DFT results

hybrid DFT (HSE06) predicts that an As_2O≡Ga• centre near the interface of Al2O3 on Ga-terminated GaAs(001) (0.5 Å into GaAs from its cation-terminated (001) underside, which forms interface 2 with Al2O3) (remark: one site in one model; this method failed its lab check on Si and SiC) has a vertical transition level relative to the valence band maximum of GaAs, q = 0 → -1 of 1.66 eV, a lattice relaxation energy following the vertical 0 → -1 transition of 0.61 eV, a vertical transition level relative to the valence band maximum of GaAs, q = -1 → 0 of 0.36 eV, a lattice relaxation energy following the vertical -1 → 0 transition of 0.69 eV and an offset ΔQ of the potential energy minima in the configuration coordinate diagram, 0/-1 of 4.5 amu^½ Å.